InGaZnO4 with an amorphous structure, O atom (bonded to 3 In; 3.47 Å from the defect) at interstitial H (charge -1; as H on metal; nearest metals In at 1.9 Å, Ga at 2.0 Å, Zn at 2.6 Å, Ga at 3.1 Å and Zn at 3.4 Å) by HSE06 on r2SCAN geometries (remark: such values missed their lab check; a learned potential made the glass; usually not the lowest form at this charge) => quadrupole coupling C_Q of ¹⁷O 5.56 MHz